{"formula": "Ge2SiN4", "sg": "I-42d", "case": "biaxially strained by -0.75% in the (100) plane", "xc": "DFT (r2SCAN)", "strain energy [meV atom⁻¹]": 1.201, "mean biaxial stress (tension positive) [GPa]": -2.268}
{"formula": "wurtzite BeTe", "sg": "P63mc", "xc": "DFT (PBEsol)", "arithmetic mean of the Voigt and Reuss shear moduli [GPa]": 40.47, "aggregate Young's modulus Y (VRH) [GPa]": 99.15, "elastic constant C11 [GPa]": 119.0, "elastic constant C12 [GPa]": 35.61, "elastic constant C13 [GPa]": 23.34}
{"formula": "TiCoNiSi6", "sg": "P3m1", "case": "under 7.5 GPa", "xc": "r²SCAN+rVV10", "calculated band-gap energy [eV]": 0.0}
{"formula": "AgNbS3", "sg": "R3c", "xc": "DFT (r2SCAN)", "orientationally averaged effective hole mass (harmonic average) [m₀]": 0.780}
{"formula": "W2MoO9", "sg": "Cmmm", "case": "biaxially strained by -1% in the (010) plane", "xc": "DFT (PBE)", "maximum distance from W to its first-shell neighbors [angstrom]": 1.921, "(010) out-of-plane strain [%]": 0.322}
{"formula": "NbVO5", "sg": "Pmn21", "xc": "DFT (PBE)", "formation energy [eV per atom]": -2.4}
{"formula": "CuTaO3", "sg": "Cmcm", "xc": "r²SCAN+rVV10", "remark": "doubtful: it relaxed to a cell whose proportions differ from the given one's by over 8%", "conduction-band effective mass [m₀]": 1.66}
{"formula": "SnO2", "sg": "P3121", "xc": "DFT (r2SCAN)", "density ρ [g/cm³]": 5.027, "mean nearest-neighbor separation [angstrom]": 1.950, "lattice parameter a [angstrom]": 5.255, "lattice constant c [angstrom]": 6.245, "shortest Sn nearest-neighbor distance [angstrom]": 1.950, "expt.": "SnO2 (P42/mnm): density 7 g/cm³ (288 to 298 K)"}